Simulation summary

With DFT (PBEsol), we obtain for orthorhombic KNaTaNbO6 [#47] (remark: doubtful: the cell and its end members may not have kept one structure) an enthalpy of mixing ΔH_mix from the P4/mmm end members K2TaNbO6 and Na2TaNbO6 of 0.904 meV/atom.